Relaxed structures from a DFT study of BeSe (F-43m); in shear on (111) along [1-10]

They can include metastable forms, forms that only their symmetry keeps from distorting, and reference structures, such as a clean host or a free molecule. Many lattices were held, and may come from another functional.

The crystal (1 Be and 1 Se atoms), relaxed in r2SCAN with its shear strain held at 1.4% and its other strains free:
2
Lattice="-1.788 -1.0553 2.9841 1.865 -1.0553 2.9841 0.0483 2.109 2.9841" pbc="T T T"
Se 0.033 0 2.238
Be 1.863 -1.055 2.984

The crystal (1 Be and 1 Se atoms), relaxed in r2SCAN with its shear strain held at 3.5% and its other strains free:
2
Lattice="-1.7298 -1.0606 2.9845 1.9217 -1.0606 2.9845 0.1214 2.1046 2.9845" pbc="T T T"
Se 0.082 -0.004 2.238
Be 1.918 -1.061 2.985

The crystal (1 Be and 1 Se atoms), relaxed in r2SCAN with its shear strain held at 7% and its other strains free:
2
Lattice="-1.6301 -1.0776 2.9874 2.0135 -1.0776 2.9874 0.2432 2.091 2.9874" pbc="T T T"
Se 0.164 -0.016 2.239
Be 2.006 -1.078 2.989

The crystal (1 Be and 1 Se atoms), relaxed in r2SCAN with its shear strain held at 10.5% and its other strains free:
2
Lattice="-1.5292 -1.1045 2.992 2.1036 -1.1045 2.992 0.3654 2.0681 2.992" pbc="T T T"
Se 0.245 -0.035 2.24
Be 2.093 -1.105 2.996

The crystal (1 Be and 1 Se atoms), relaxed in r2SCAN with its shear strain held at 14% and its other strains free:
2
Lattice="-1.4266 -1.1409 2.9969 2.1917 -1.1409 2.9969 0.488 2.0375 2.9969" pbc="T T T"
Se 0.327 -0.06 2.241
Be 2.178 -1.142 3.004

The crystal (1 Be and 1 Se atoms), relaxed in r2SCAN with its shear strain held at 17.5% and its other strains free:
2
Lattice="-1.3229 -1.1848 3.0017 2.2785 -1.1848 3.0017 0.6107 2.0004 3.0017" pbc="T T T"
Se 0.409 -0.091 2.241
Be 2.261 -1.186 3.012

The crystal (1 Be and 1 Se atoms), relaxed in r2SCAN with its shear strain held at 21% and its other strains free:
2
Lattice="-1.2183 -1.2365 3.0066 2.3638 -1.2365 3.0066 0.7341 1.9563 3.0066" pbc="T T T"
Se 0.49 -0.128 2.241
Be 2.344 -1.238 3.02

The crystal (1 Be and 1 Se atoms), relaxed in r2SCAN with its shear strain held at 24.5% and its other strains free:
2
Lattice="-1.1138 -1.2903 3.0092 2.4501 -1.2903 3.0092 0.8564 1.9094 3.0092" pbc="T T T"
Se 0.572 -0.166 2.239
Be 2.426 -1.292 3.027

The crystal (1 Be and 1 Se atoms), relaxed in r2SCAN with its shear strain held at 28% and its other strains free:
2
Lattice="-1.0079 -1.3466 3.0107 2.5377 -1.3466 3.0107 0.9762 1.8598 3.0107" pbc="T T T"
Se 0.654 -0.207 2.237
Be 2.51 -1.348 3.032

The crystal (1 Be and 1 Se atoms), relaxed in r2SCAN with its shear strain held at 31.5% and its other strains free:
2
Lattice="-0.9007 -1.4024 3.0121 2.6275 -1.4024 3.0121 1.0925 1.8091 3.0121" pbc="T T T"
Se 0.737 -0.247 2.234
Be 2.595 -1.404 3.038

The crystal (1 Be and 1 Se atoms), relaxed in r2SCAN with its shear strain held at 35% and its other strains free:
2
Lattice="-0.7906 -1.4534 3.0153 2.7212 -1.4534 3.0153 1.2019 1.7615 3.0153" pbc="T T T"
Se 0.823 -0.285 2.232
Be 2.681 -1.455 3.044

The crystal (1 Be and 1 Se atoms), relaxed in r2SCAN with its shear strain held at 38.5% and its other strains free:
2
Lattice="-0.6769 -1.494 3.0313 2.8184 -1.494 3.0313 1.3043 1.72 3.0313" pbc="T T T"
Se 0.917 -0.319 2.249
Be 2.763 -1.492 3.055

The crystal (1 Be and 1 Se atoms), relaxed in r2SCAN with its shear strain held at 39.38% and its other strains free:
2
Lattice="-0.6479 -1.5018 3.0434 2.8437 -1.5018 3.0434 1.3287 1.7102 3.0434" pbc="T T T"
Se 0.944 -0.328 2.265
Be 2.781 -1.497 3.061

The crystal (1 Be and 1 Se atoms), relaxed in r2SCAN with its shear strain held at 36.8% and its other strains free:
2
Lattice="-0.7323 -1.4755 3.0236 2.7702 -1.4755 3.0236 1.2557 1.7392 3.0236" pbc="T T T"
Se 0.87 -0.303 2.241
Be 2.723 -1.476 3.05

The crystal (1 Be and 1 Se atoms), relaxed in PBEsol with its shear strain held at 1.4% and its other strains free:
2
Lattice="-1.7769 -1.0489 2.9651 1.8532 -1.0489 2.9651 0.0482 2.0957 2.9651" pbc="T T T"
Se 0.033 0 2.224
Be 1.852 -1.049 2.965

The crystal (1 Be and 1 Se atoms), relaxed in PBEsol with its shear strain held at 3.5% and its other strains free:
2
Lattice="-1.719 -1.0544 2.9656 1.9094 -1.0544 2.9656 0.1209 2.0911 2.9656" pbc="T T T"
Se 0.082 -0.004 2.224
Be 1.905 -1.054 2.966

The crystal (1 Be and 1 Se atoms), relaxed in PBEsol with its shear strain held at 7% and its other strains free:
2
Lattice="-1.6198 -1.0716 2.9686 2.0005 -1.0716 2.9686 0.2419 2.0772 2.9686" pbc="T T T"
Se 0.164 -0.016 2.224
Be 1.992 -1.072 2.971

The crystal (1 Be and 1 Se atoms), relaxed in PBEsol with its shear strain held at 10.5% and its other strains free:
2
Lattice="-1.5194 -1.0981 2.9728 2.0893 -1.0981 2.9728 0.364 2.0549 2.9728" pbc="T T T"
Se 0.246 -0.035 2.225
Be 2.077 -1.099 2.977

The crystal (1 Be and 1 Se atoms), relaxed in PBEsol with its shear strain held at 14% and its other strains free:
2
Lattice="-1.4178 -1.1347 2.9768 2.1764 -1.1347 2.9768 0.4865 2.0243 2.9768" pbc="T T T"
Se 0.327 -0.061 2.225
Be 2.16 -1.135 2.984

The crystal (1 Be and 1 Se atoms), relaxed in PBEsol with its shear strain held at 17.5% and its other strains free:
2
Lattice="-1.3146 -1.1797 2.981 2.2616 -1.1797 2.981 0.6095 1.9862 2.981" pbc="T T T"
Se 0.409 -0.093 2.224
Be 2.242 -1.18 2.993

The crystal (1 Be and 1 Se atoms), relaxed in PBEsol with its shear strain held at 21% and its other strains free:
2
Lattice="-1.2106 -1.2324 2.9847 2.3454 -1.2324 2.9847 0.7329 1.9414 2.9847" pbc="T T T"
Se 0.491 -0.13 2.222
Be 2.322 -1.233 3.001

The crystal (1 Be and 1 Se atoms), relaxed in PBEsol with its shear strain held at 24.5% and its other strains free:
2
Lattice="-1.1065 -1.288 2.9857 2.4302 -1.288 2.9857 0.8553 1.8929 2.9857" pbc="T T T"
Se 0.573 -0.17 2.219
Be 2.402 -1.289 3.007

The crystal (1 Be and 1 Se atoms), relaxed in PBEsol with its shear strain held at 28% and its other strains free:
2
Lattice="-1.0012 -1.3461 2.9853 2.5157 -1.3461 2.9853 0.9757 1.8416 2.9853" pbc="T T T"
Se 0.655 -0.212 2.213
Be 2.483 -1.347 3.011

The crystal (1 Be and 1 Se atoms), relaxed in PBEsol with its shear strain held at 31.5% and its other strains free:
2
Lattice="-0.8943 -1.4042 2.9837 2.6036 -1.4042 2.9837 1.0923 1.7888 2.9837" pbc="T T T"
Se 0.738 -0.255 2.206
Be 2.566 -1.405 3.016

The crystal (1 Be and 1 Se atoms), relaxed in PBEsol with its shear strain held at 35% and its other strains free:
2
Lattice="-0.7848 -1.4598 2.9818 2.6944 -1.4598 2.9818 1.2032 1.737 2.9818" pbc="T T T"
Se 0.823 -0.296 2.197
Be 2.65 -1.46 3.021

The crystal (1 Be and 1 Se atoms), relaxed in PBEsol with its shear strain held at 42% and its other strains free:
2
Lattice="-0.5523 -1.5487 2.9838 2.8892 -1.5487 2.9838 1.3986 1.6495 2.9838" pbc="T T T"
Se 1.003 -0.363 2.184
Be 2.82 -1.547 3.038

The crystal (1 Be and 1 Se atoms), relaxed in PBEsol with its shear strain held at 38.5% and its other strains free:
2
Lattice="-0.6707 -1.5077 2.982 2.7901 -1.5077 2.982 1.3047 1.6904 2.982" pbc="T T T"
Se 0.911 -0.332 2.19
Be 2.735 -1.507 3.029

The crystal (1 Be and 1 Se atoms), relaxed in RPBE with its shear strain held at 1.4% and its other strains free:
2
Lattice="-1.8085 -1.0675 3.0184 1.8867 -1.0675 3.0184 0.0485 2.1333 3.0184" pbc="T T T"
Se 0.033 0 2.264
Be 1.885 -1.068 3.019

The crystal (1 Be and 1 Se atoms), relaxed in RPBE with its shear strain held at 3.5% and its other strains free:
2
Lattice="-1.7492 -1.0724 3.0189 1.9444 -1.0724 3.0189 0.1216 2.1292 3.0189" pbc="T T T"
Se 0.083 -0.004 2.264
Be 1.941 -1.072 3.019

The crystal (1 Be and 1 Se atoms), relaxed in RPBE with its shear strain held at 7% and its other strains free:
2
Lattice="-1.648 -1.0879 3.0219 2.0382 -1.0879 3.0219 0.2436 2.1167 3.0219" pbc="T T T"
Se 0.165 -0.014 2.265
Be 2.031 -1.088 3.024

The crystal (1 Be and 1 Se atoms), relaxed in RPBE with its shear strain held at 10.5% and its other strains free:
2
Lattice="-1.5454 -1.1127 3.0266 2.1302 -1.1127 3.0266 0.3658 2.0955 3.0266" pbc="T T T"
Se 0.248 -0.032 2.266
Be 2.12 -1.113 3.031

The crystal (1 Be and 1 Se atoms), relaxed in RPBE with its shear strain held at 14% and its other strains free:
2
Lattice="-1.4411 -1.147 3.0318 2.2202 -1.147 3.0318 0.4884 2.0665 3.0318" pbc="T T T"
Se 0.331 -0.056 2.267
Be 2.206 -1.148 3.038

The crystal (1 Be and 1 Se atoms), relaxed in RPBE with its shear strain held at 17.5% and its other strains free:
2
Lattice="-1.3353 -1.1894 3.0385 2.3083 -1.1894 3.0385 0.6114 2.0301 3.0385" pbc="T T T"
Se 0.413 -0.086 2.269
Be 2.291 -1.191 3.049

The crystal (1 Be and 1 Se atoms), relaxed in RPBE with its shear strain held at 21% and its other strains free:
2
Lattice="-1.2289 -1.2372 3.0428 2.3964 -1.2372 3.0428 0.7337 1.9895 3.0428" pbc="T T T"
Se 0.496 -0.119 2.269
Be 2.376 -1.239 3.056

The crystal (1 Be and 1 Se atoms), relaxed in RPBE with its shear strain held at 24.5% and its other strains free:
2
Lattice="-1.1217 -1.2896 3.0477 2.4834 -1.2896 3.0477 0.8563 1.9433 3.0477" pbc="T T T"
Se 0.579 -0.157 2.268
Be 2.459 -1.292 3.065

The crystal (1 Be and 1 Se atoms), relaxed in RPBE with its shear strain held at 28% and its other strains free:
2
Lattice="-1.0138 -1.3435 3.0493 2.5733 -1.3435 3.0493 0.9754 1.8957 3.0493" pbc="T T T"
Se 0.663 -0.195 2.266
Be 2.544 -1.346 3.07

The crystal (1 Be and 1 Se atoms), relaxed in RPBE with its shear strain held at 31.5% and its other strains free:
2
Lattice="-0.9036 -1.396 3.0526 2.6645 -1.396 3.0526 1.091 1.8475 3.0526" pbc="T T T"
Se 0.748 -0.233 2.264
Be 2.629 -1.399 3.078

The crystal (1 Be and 1 Se atoms), relaxed in RPBE with its shear strain held at 38.5% and its other strains free:
2
Lattice="-0.6746 -1.4856 3.0787 2.8547 -1.4856 3.0787 1.3055 1.7592 3.0787" pbc="T T T"
Se 0.933 -0.305 2.287
Be 2.793 -1.484 3.1

The crystal (1 Be and 1 Se atoms), relaxed in RPBE with its shear strain held at 35% and its other strains free:
2
Lattice="-0.7906 -1.4462 3.061 2.7571 -1.4462 3.061 1.2022 1.7996 3.061" pbc="T T T"
Se 0.837 -0.271 2.269
Be 2.713 -1.448 3.088
